Computed values

Crystal  System  Method  Remark  In 1s BE shift (initial state only) vs. mean In BE of the defect-free film [eV]  In 1s binding energy shift in the initial-state approximation, relative to the same atom without the defect [eV]
amorphous multicomponent oxide with In, Ga and Zn cations in a mole ratio of 2:2:1  In atom (bonded to 6 O; 2.60 Å from the defect) at interstitial H (charge +1; as a hydroxyl; nearest metals In at 2.6 Å, Ga at 2.6 Å, In at 2.7 Å, Ga at 2.7 Å and Ga at 3.0 Å)  r2SCAN  not checked against measurements; a learned potential made the glass; without the cell's charged background, about 0.2 eV higher per unit of positive charge; with the core hole its sign may differ  0.30  0.41
amorphous In-Ga-Zn oxide (In:Ga:Zn = 3:1:1)  In atom (bonded to 5 O; 3.41 Å from the defect) at interstitial H (charge +1; as a hydroxyl; nearest metals In at 2.4 Å, In at 2.8 Å, Zn at 2.8 Å, In at 2.8 Å and In at 2.9 Å)  r2SCAN  not checked against measurements; a learned potential made the glass; without the cell's charged background, about 0.2 eV higher per unit of positive charge; with the core hole its sign may differ  0.12  0.01
amorphous multicomponent oxide with In, Ga and Zn cations in a mole ratio of 2:1:1  In atom (neighbours O at 2.05, 2.14, 2.17, 2.32, 2.42 and 2.42 Å; nearest metal Zn at 3.19 Å; 2.65 Å from the defect) at interstitial H (charge +1; as a hydroxyl; nearest metals In at 2.6 Å, In at 2.7 Å, In at 2.7 Å, Zn at 2.8 Å and Ga at 3.2 Å)  r2SCAN  not checked against measurements; a learned potential made the glass; without the cell's charged background, about 0.2 eV higher per unit of positive charge; with the core hole its sign may differ  0.72  0.44
amorphous multicomponent oxide with In, Ga and Zn cations in a mole ratio of 10:1:1  In atom (bonded to 6 O; to 5 O without the defect; 3.73 Å from the defect) at an O vacancy (charge 0; the missing O was bonded to 3 In; nearest metals In at 1.7 Å, In at 2.1 Å, In at 2.1 Å, In at 3.1 Å and In at 3.6 Å)  r2SCAN  not checked against measurements; a learned potential made the glass; with the core hole its sign may differ  0.08  0.01
a-InGaZnO₄ (cooling rate 3 K/ps)  In atom (bonded to 6 O; 3.78 Å from the defect) at interstitial H (charge -1; as H on metal; nearest metals In at 1.8 Å, Ga at 1.9 Å, Ga at 2.5 Å, Ga at 2.8 Å and In at 3.8 Å)  r2SCAN  not checked against measurements; a learned potential made the glass; usually not the lowest form at this charge; includes a lasting rearrangement of the glass; without the cell's charged background, about 0.2 eV higher per unit of positive charge; with the core hole its sign may differ  -0.52  -0.13
amorphous In-Ga-Zn oxide (In:Ga:Zn = 2:1:2)  In atom (bonded to 5 O and 1 H; to 6 O without the defect; 2.18 Å from the defect) at an O vacancy holding one H (charge +1; as H on metal; the missing O was bonded to 1 In, 1 Ga and 1 Zn; nearest metals Ga at 1.8 Å, Zn at 1.9 Å, In at 2.2 Å, In at 3.5 Å and Ga at 3.5 Å)  r2SCAN  not checked against measurements; a learned potential made the glass; without the cell's charged background, about 0.2 eV higher per unit of positive charge; with the core hole its sign may differ  0.15  0.65
amorphous multicomponent oxide with In, Ga and Zn cations in a mole ratio of 4:1:1  In atom (bonded to 6 O; 3.76 Å from the defect) at an O vacancy holding two H (charge 0; as two H on metals; the missing O was bonded to 3 In and 1 Ga; nearest metals In at 2.2 Å, In at 2.2 Å, In at 2.2 Å, Ga at 2.3 Å and In at 3.1 Å)  r2SCAN  not checked against measurements; a learned potential made the glass; with the core hole its sign may differ  0.15  0.02
amorphous indium gallium oxide with an atomic In:Ga ratio of 1:1  In atom (with a share of the trapped electrons; neighbours O at 2.09, 2.13, 2.19 and 2.26 Å; nearest metal Ga at 3.01 Å; 1.82 Å from the defect) at an O vacancy (charge 0; the missing O was bonded to 3 In and 1 Ga; nearest metals Ga at 1.8 Å, In at 1.8 Å, In at 2.2 Å, In at 2.5 Å and Ga at 3.3 Å)  r2SCAN  not checked against measurements; a learned potential made the glass; with the core hole its sign may differ  0.27  0.18
amorphous indium gallium oxide with an atomic In:Ga ratio of 3:1  In atom (bonded to 6 O; 2.51 Å from the defect) at interstitial H (charge +1; as a hydroxyl; nearest metals In at 2.5 Å, In at 2.7 Å, In at 2.7 Å, In at 2.9 Å and In at 3.2 Å)  r2SCAN  not checked against measurements; a learned potential made the glass; without the cell's charged background, about 0.2 eV higher per unit of positive charge; with the core hole its sign may differ  0.17  0.09
amorphous In-Ga-Zn oxide (In:Ga:Zn = 5:1:6)  In atom (bonded to 6 O; 2.53 Å from the defect) at interstitial H (charge -1; as a hydroxyl; nearest metals In at 2.2 Å, Zn at 2.4 Å, Zn at 2.5 Å, In at 2.5 Å and In at 2.9 Å)  r2SCAN  not checked against measurements; a learned potential made the glass; metals trap two of the electrons, and in HSE06 such forms are almost never as stable as charge +1; includes a lasting rearrangement of the glass; without the cell's charged background, about 0.2 eV higher per unit of positive charge; with the core hole its sign may differ  -0.47  0.01
amorphous In-Zn oxide (In:Zn = 1:1)  In atom (bonded to 5 O; 3.70 Å from the defect) at interstitial H (charge -1; as H on metal; nearest metals Zn at 1.7 Å, Zn at 1.8 Å, In at 2.8 Å, Zn at 2.9 Å and Zn at 3.1 Å)  r2SCAN  not checked against measurements; a learned potential made the glass; usually not the lowest form at this charge; without the cell's charged background, about 0.2 eV higher per unit of positive charge; with the core hole its sign may differ  -0.12  -0.10
amorphous indium zinc oxide with an atomic In:Zn ratio of 5:1  In atom (bonded to 4 O; 3.94 Å from the defect) at an O vacancy holding one H (charge +1; as H on metal; the missing O was bonded to 4 In and 1 Zn; nearest metals Zn at 1.9 Å, In at 2.4 Å, In at 2.6 Å, In at 2.8 Å and In at 2.8 Å)  r2SCAN  not checked against measurements; a learned potential made the glass; without the cell's charged background, about 0.2 eV higher per unit of positive charge; with the core hole its sign may differ  0.25  0.10